Calculated properties

We ran HSE06 on the (010) surface of NbVSb4 (Cm) (5.4 Å film) (remark: doubtful: it includes the strain energy of another functional's geometry) and found that its surface energy is 1.21 J/m².

When the VZr2N2(110) surface (C2/m, monoclinic) (12.3 Å film) is calculated with r2SCAN, the surface energy is 2.74 J/m².

When the PdRh8(100) surface (I4/mmm, tetragonal) (8.0 Å film) is calculated with PBEsol, the surface energy is 2.86 J/m².

When the Zr4HfCN4(010) surface (Imm2, orthorhombic) (6.8 Å film) is calculated with r2SCAN+SOC (remark: doubtful: it includes the strain energy of another functional's geometry), the surface energy is 1.59 J/m².

We ran r2SCAN on the PtSrGe(001) surface (P213, cubic) (9.9 Å film) and found that its surface energy is 1.09 J/m².

When the Ru6V5Mg(001) surface (Immm, orthorhombic) (18.9 Å film) is calculated with MACE-MPA-0 (machine-learned potential), the surface energy is 2.56 J/m².

We ran HSE06 on the ZnCo4(100) surface (I4/m, tetragonal) (8.3 Å film) (remark: doubtful: it includes the strain energy of another functional's geometry) and found that its surface energy is 1.56 J/m².

We ran MACE-MPA-0 (machine-learned potential) on the Pd4BaGe4(001) surface (I4/m, tetragonal) (9.5 Å film) and found that its surface energy is 0.60 J/m².